Simulation summary

| Formula | System | Method | Remark | Excess stress per surface in the direction of the 4.89 Å cell edge (positive values tensile) [N/m] | Half the slab's total excess 2D stress perpendicular to the 4.89 Å lattice vector (tensile positive) [N/m] | Excess shear stress per face along the 4.89 Å cell edge (absolute value) [N/m] |
|---|---|---|---|---|---|---|
| free-standing Hf<sub>0.5</sub>Zr<sub>0.5</sub>O<sub>2</sub> slab (parent phase: polar orthorhombic Pca21, orientation: (001), cation layers: 6) | polar axis c, Hf and Zr in alternate planes, at -3% biaxial strain, bare, faces named by its polarization as cut | r2SCAN+rVV10 | not checked against measurements; the film left that phase as it relaxed, and what it became depends on the search | 3.06 | 13.14 | 6.04 |